Task: estimate the BLYP result for cubic Fe5 Mn3 Nb8 [No. 221].
Answer: magnetic moment per atom 0.32 μB/atom

Task: estimate the r2SCAN result for the (100) surface of CaSbO4 [P-1] (15.4 Å film).
Answer: ionization potential 6.89 eV

Task: estimate the r2SCAN result for orthorhombic Hg1 O3 Zn2 [No. 43].
Answer: calculated largest energy gap near the Fermi level 0.410 eV and calculated energy of the lowest unoccupied state relative to the highest occupied state 0.029 eV

Task: estimate the HSE12s result for Ge substituting for P (4-fold site) in CsCd4P3 [P4/mmm] (1 in 12) (remark: doubtful).
Answer: total spin moment ms of the cell 1 μ_B